DFT results

Calculations on the (0001) surface of γ-In2Se3 in P61 with r2SCAN meta-GGA (remark: may be polar) yield a γ_surf of 0.34 J m-2.
Calculations on the (110) surface of KSr2Si4O10F in P-1 with r2SCAN meta-GGA yield a γ_surf of 0.84 J m-2.
Calculations on the (111) surface of Cu2ZnSiTe2S2 in Fmm2 with r2SCAN meta-GGA yield a γ_surf of 0.32 J m-2.
With r2SCAN meta-GGA, we obtain for a (11-1)-oriented surface of monoclinic TiNb₅C₄ in C2/m a γ_surf of 2.65 J m-2.
With r2SCAN meta-GGA, we obtain for the (011) surface of W3B in Cmcm a γ_surf of 3.30 J m-2.
Calculations on the (10-14) surface of Ti3N2 in R-3c with DFT (PBEsol) yield a γ_surf of 2.63 J m-2.
Calculations on a (100)-oriented surface of triclinic Ga₉As₈N in P1 with r2SCAN meta-GGA yield a γ_surf of 0.79 J m-2.
Calculations on a (112)-oriented surface of tetragonal W₂B in I4/mcm with r2SCAN meta-GGA yield a γ_surf of 3.56 J m-2.
Calculations on a (210)-oriented surface of cubic AsTe in Fm-3m with r2SCAN meta-GGA yield a γ_surf of 0.25 J m-2.
With r2SCAN meta-GGA, we obtain for a (31-1)-oriented surface of monoclinic Ba₂Ir₃O₈ in C2/m a γ_surf of 0.92 J m-2.
Calculations on a (210)-oriented surface of monoclinic CdAs₂ in P2₁/c with r2SCAN+rVV10 yield a γ_surf of 0.53 J m-2.
With r2SCAN meta-GGA, we obtain for a (31-2)-oriented surface of monoclinic Sc₂Hf₃N₅ in C2/m a γ_surf of 1.64 J m-2.
Calculations on a (331)-oriented surface of cubic MgZnSn in F-43m with r2SCAN meta-GGA yield a γ_surf of 0.80 J m-2.
Calculations on a (41-50)-oriented surface of hexagonal Zr₄Ti₃ in P6₃/m with r2SCAN meta-GGA yield a γ_surf of 1.87 J m-2.
With r2SCAN meta-GGA, we obtain for a (0001)-oriented surface of rhombohedral Hf₂AuAl₃ in R-3m a γ_surf of 1.87 J m-2.
Calculations on a (12-31)-oriented surface of hexagonal Ta₃AsTe₃ in P6₃/m with DFT (PBEsol) yield a γ_surf of 0.93 J m-2.
With r2SCAN meta-GGA, we obtain for the (02-21) surface of Ca3Ga3TaSi2O14 in P321 a γ_surf of 1.25 J m-2.
Calculations on a (41-50)-oriented surface of rhombohedral PdAl in R-3 with r2SCAN+rVV10 yield a γ_surf of 1.85 J m-2.
With r2SCAN meta-GGA, we obtain for a (101)-oriented surface of orthorhombic NbSi in Immm a γ_surf of 2.24 J m-2.
Calculations on a (001)-oriented surface of monoclinic Ca₃AlN₃ in P2₁/c with r2SCAN meta-GGA yield a γ_surf of 1.09 J m-2.
With r2SCAN meta-GGA, we obtain for the (001) surface of Ti5VC3 in C2/m a γ_surf of 2.73 J m-2.
Calculations on a (210)-oriented surface of orthorhombic ZnIn₂GeN₄ in Pmn2₁ with r2SCAN+rVV10 yield a γ_surf of 1.74 J m-2.
Calculations on a (100)-oriented surface of chalcopyrite-type ZnSiP₂ with r2SCAN+rVV10 yield a γ_surf of 1.28 J m-2.
Calculations on the (2-14) surface of ScZn8In7P8S8 in P1 with r2SCAN meta-GGA yield a γ_surf of 0.57 J m-2.
Calculations on a (31-1)-oriented surface of foordite (SnNb₂O₆) with r2SCAN meta-GGA yield a γ_surf of 0.70 J m-2.
With r2SCAN+rVV10, we obtain for a (001)-oriented surface of monoclinic C₂H₄O₂SeS in Pc a γ_surf of 0.23 J m-2.
With r2SCAN meta-GGA, we obtain for a (010)-oriented surface of monoclinic InGaAl₂O₆ in Cm a γ_surf of 1.72 J m-2.
With r2SCAN meta-GGA, we obtain for a (11-22)-oriented surface of hexagonal Zr₅Sb₃ in P6₃/mcm a γ_surf of 1.19 J m-2.
With r2SCAN meta-GGA, we obtain for a (107)-oriented surface of tetragonal TlBaAg₂Te₄ in I4mm a γ_surf of 0.32 J m-2.
Calculations on a (20-21)-oriented surface of trigonal TiMnAs₂ in P-3m1 with r2SCAN meta-GGA yield a γ_surf of 1.22 J m-2.
Calculations on a (001)-oriented surface of orthorhombic Hg₂InBr in Cmcm with r2SCAN+rVV10 yield a γ_surf of 0.31 J m-2.
With r2SCAN meta-GGA, we obtain for a (010)-oriented surface of triclinic Sr₄Hf₃GeO₁₂ in P-1 a γ_surf of 1.42 J m-2.